Simulation summary

crystal & space group & case & functional & remark & result & experiment \\
\hline
GeNi3Si2 & P4mm, no. 99 & - & PBEsol & - & wavenumber of the lowest-lying optical phonon at the Brillouin zone centre (negative if imaginary) 104.7 cm^-1 & - \\
Cd3Zn2Se4Te & Cm, no. 8 & - & r²SCAN & - & electron band mass 0.10 m_e & - \\
Ga6PAs4Sb & Pmm2, no. 25 & - & r²SCAN & - & formation energy per atom -0.40 eV per atom & - \\
GaBP2 & P3m1 & -3% biaxial strain in the (0001) plane & PBEsol & - & volume 14.8 Å³/atom & - \\
MgZnTe2 & P-4m2 & - & PBEsol & - & wavenumber of the lowest-lying optical phonon at the Brillouin zone centre (negative if imaginary) 39.35 cm^-1; ε∞ (isotropic average) 7.131; long-wavelength refractive index n∞ averaged over polarisation directions 2.670; optical birefringence (extraordinary minus ordinary) -0.054 & - \\
La2P & I41/amd, no. 141 & - & MACE-MPA-0 (machine-learned potential) & - & formation energy per atom -0.97 eV per atom & - \\
Heusler TiCo2Al & Fm-3m & - & r²SCAN+SOC & - & computed band-gap energy 0.00 eV & - \\
Sr2AlO3H & I4mm, no. 107 & at 3 GPa & PBEsol & without LO-TO splitting & highest-frequency Γ mode without LO–TO splitting 967 cm^-1 & - \\
Pd2CuAl & Cmmm, no. 65 & - & r²SCAN & - & density of states within about 0.2 eV of the Fermi energy 0.270 states/eV per atom; average electron speed at the Fermi level 8.046 10⁵ m/s; isotropically averaged Drude plasma energy 6.060 eV; ρ0λ averaged over transport directions 11.72 10⁻¹⁶ Ω m² & - \\
HgZn3S2Se2 & Pm, no. 6 & +2% uniaxial strain along [100] & Stillinger-Weber (force field) & - & volume 22.8 Å³/atom & - \\
Hf4N & Pm-3m, no. 221 & -1.5% uniaxial strain along [001] & SCAN+rVV10 & - & computed band-gap energy 0.00 eV & - \\
TaNbSi2P2 & P4mm, no. 99 & - & PBEsol & - & density of states within about 0.2 eV of the Fermi energy 0.242 states/eV per atom; Hill-averaged shear modulus GH 95.64 GPa; isotropic Young's modulus in the Voigt–Reuss–Hill (VRH) scheme 245.0 GPa; elastic modulus C11 330.4 GPa; elastic modulus C12 113.5 GPa; elastic modulus C13 94.43 GPa & - \\
Zn2Si & Fm-3m & - & BEEF-vdW & doubtful & density of states within about 0.4 eV of the Fermi energy 0.272 states/eV per atom & - \\
SnZn3TeSe3 & Pm, no. 6 & - & PBEsol & - & bulk modulus K 44 GPa & - \\
Mo2WRu3Ni6 & C2/m, no. 12 & -1.2% biaxial strain in the (001) plane & HISS & - & volume 11.9 Å³/atom & - \\
zinc blende AlAs & F-43m, no. 216 & +1.5% biaxial strain in the (110) plane & HSE06 & - & computed band-gap energy 1.99 eV & unstrained AlAs (F-43m): band gap 2.17 eV (300 K, indirect) \\